Computed values

Formula & System & Theory & Remark & Vertical level above valence band of GaAs (charge +3 to +2) [eV] & Relaxation energy after the vertical transition (charge +3 to +2) [eV] & Vertical level above valence band of GaAs (charge +2 to +3) [eV] & Relaxation energy after the vertical transition (charge +2 to +3) [eV] & Mass-weighted displacement ΔQ between the charge states (+3/+2) [amu^½ Å] \\
\hline
gallium vacancy near the interface of HfO2 with the (110) surface of GaAs & d = 7.1 Å from interface 2 into GaAs, bottom (110) face of GaAs facing HfO2, 4-fold As coordination & HSE06 & one site in one model; a metastable level; the defect moves or rebonds away from this site; this method missed its lab check & 0.66 & 0.33 & -0.21 & 0.54 & 5.4 \\